Calculated properties

crystal	case	method	remark	energy of molecular adsorption, with negative values meaning bound [eV]
amorphous HfO2 with 6.7 OH per nm² after the reaction O-H* + CoCp2 → O-Co(C5H5)* + CpH	H2 adsorbed, 1.19 nm² periodic slab model	optB88-vdW//r2SCAN+rVV10	not checked against measurements; one patch of a glass that a learned potential made; the precursor's own reaction is doubtful; the reference surface relaxed to a lower form	-0.09
bare TiN(100)	bis(acetylacetonato)dioxomolybdenum adsorbed on a full inhibitor layer of butanethiol (bound by BuSH → C4H9S* + ½ H2; 5.6 per nm²), less one molecule per cell,, 1.78 nm² cell	r2SCAN+rVV10	not checked against measurements; its electronic state is in doubt; the reference layer relaxed to a lower form	-0.64